Simulation summary

When alpha-CdSO4 is calculated with an optimally tuned hybrid (PBE-based), the tuned short-range exact-exchange mixing parameter is 33.1 % and the spread of the Wannier function used for tuning is 0.86 Å².
When Ta3SBr7 (Cm) is calculated with an optimally tuned hybrid (PBE-based), the tuned short-range exact-exchange mixing parameter is 15.1 % and the spread of the Wannier function used for tuning is 6.52 Å².
When α-GaGeTe is calculated with an optimally tuned hybrid (PBE-based), the tuned short-range exact-exchange mixing parameter is 25.6 % and the spread of the Wannier function used for tuning is 2.44 Å².
When WMg3N4 (Pmn2_1) is calculated with an optimally tuned hybrid (PBE-based), the tuned short-range exact-exchange mixing parameter is 20.5 % and the spread of the Wannier function used for tuning is 1.63 Å².
We ran an optimally tuned hybrid (PBE-based) on Cs2TiBr6 (Fm-3m) and found that its tuned short-range exact-exchange mixing parameter is 41.2 % and its spread of the Wannier function used for tuning is 7.09 Å².
When HfSnO4 (P2/c) is calculated with an optimally tuned hybrid (PBE-based), the tuned short-range exact-exchange mixing parameter is 26.4 % and the spread of the Wannier function used for tuning is 0.99 Å².
We ran an optimally tuned hybrid (PBE-based) on AcNaSe2 (P6_3mc) and found that its tuned short-range exact-exchange mixing parameter is 41.0 % and its spread of the Wannier function used for tuning is 2.69 Å².
We ran an optimally tuned hybrid (PBE-based) on SnHf2O6 (Pnnm) and found that its tuned short-range exact-exchange mixing parameter is 26.0 % and its spread of the Wannier function used for tuning is 0.94 Å².
We ran an optimally tuned hybrid (PBE-based) on ZrICl (C2/m) and found that its tuned short-range exact-exchange mixing parameter is 7.1 % and its spread of the Wannier function used for tuning is 7.27 Å².
When Sr2PbS3 (P-3m1) is calculated with an optimally tuned hybrid (PBE-based), the tuned short-range exact-exchange mixing parameter is 37.3 % and the spread of the Wannier function used for tuning is 2.27 Å².
We ran an optimally tuned hybrid (PBE-based) on AuRb3C4 (R-3m) and found that its tuned short-range exact-exchange mixing parameter is 35.7 % and its spread of the Wannier function used for tuning is 2.74 Å².
We ran an optimally tuned hybrid (PBE-based) on BaPo (F-43m) and found that its tuned short-range exact-exchange mixing parameter is 42.4 % and its spread of the Wannier function used for tuning is 3.60 Å².
We ran an optimally tuned hybrid (PBE-based) on Sn2Rb2O3 (R-3m) and found that its tuned short-range exact-exchange mixing parameter is 39.5 % and its spread of the Wannier function used for tuning is 4.21 Å².
When CsMgH3 (Pm-3m) is calculated with an optimally tuned hybrid (PBE-based), the tuned short-range exact-exchange mixing parameter is 37.7 % and the spread of the Wannier function used for tuning is 2.97 Å².
When tetragonal BiOI (P4/nmm) is calculated with an optimally tuned hybrid (PBE-based), the tuned short-range exact-exchange mixing parameter is 33.4 % and the spread of the Wannier function used for tuning is 3.31 Å².
We ran an optimally tuned hybrid (PBE-based) on AlBaH5 (Pna2_1) and found that its tuned short-range exact-exchange mixing parameter is 39.2 % and its spread of the Wannier function used for tuning is 3.42 Å².